Q: What does HSE06, on r2SCAN+rVV10's cells give for Rb2ScGaCl6 (Fm-3m)?
A: The HSE06 gap's slope with pressure is -277.3 meV per GPa.

Task: estimate the HSE06, on r2SCAN's cells result for InN3 (R-3m).
Answer: HSE06 gap's slope with pressure -126.0 meV per GPa and slope of the HSE06 band gap with the logarithm of the volume 1.98 eV

Task: estimate the HSE06, on r2SCAN+rVV10's cells result for NaKTe (Pnma).
Answer: HSE06 gap's slope with pressure 165.8 meV per GPa

Q: What does HSE06, on r2SCAN's cells give for KBaP (F-43m)?
A: The HSE06 gap's slope with pressure is 84.4 meV per GPa.